Crystal  Symmetry  Case  experiment  Functional  Remark  Result
Fe2CoNi(110) slab  P4/mmm  film 6.1 angstroms in thickness  -  DFT-r2SCAN  -  net magnetic moment 2.16 μB per atom
NiH  Fm-3m  (001) surface, 7.3 Å film  -  DFT-PBE  -  work function 4.63 eV
ordered Sn0.2Ge0.8Se0.4Te0.6(010) slab  Cm  film 6.2 angstroms in thickness  -  PET-OMat-S (machine-learned potential)  -  surface energy 0.32 J/m²
tetragonal barium peroxide  I4/mmm  Lu replacing Ba (LuBa), sublattice concentration 1/8  -  r²SCAN+D3(BJ)  doubtful: it includes the strain energy of another functional's geometry  substitution energy -0.97 eV
ordered Sc0.5Al0.25In0.25N  Pmm2  -  -  DFT-PBE  -  volume 11.3 Å³ per atom
bcc niobium metal(001) slab  -  film 9.8 angstroms in thickness  Nb (Im-3m): mean surface energy = 2.1 J/m² (high temperature, printed temperature unit doubtful)  DFT-PBEsol  -  surface energy 2.60 J/m²
CoFe  -  (010) thin film, t_film ≈ 10 Å, surface ∥ parent {110}_cubic, outermost Fe → W  -  DFT-PBE  -  net magnetic moment 1.35 μB per atom
ordered Mo0.75W0.25Si2(010) slab  Immm  film 11.8 angstroms in thickness  -  DFT-PBE  -  work function 4.46 eV
ordered In0.25Ga0.25Al0.5N(100) slab  I-4  film 11.5 angstroms in thickness  -  HSE06@PBE  -  calculated band gap 1.27 eV
CdSnO3 (cadmium metastannate)  C2/m  (001) surface, film 21.6 angstroms in thickness  -  DFT-PBE  -  surface energy 0.83 J/m²
ScPt3  -  (111) thin film, about 9 Å thick, with zinc in place of the outermost scandium  -  DFT-PBE  -  density of states within about 0.2 eV of the Fermi level 0.880 states/eV per atom
PbFCl-type BaFCl(100) slab  -  film 10.9 angstroms in thickness  -  DFT-PBE  -  ionization potential 6.01 eV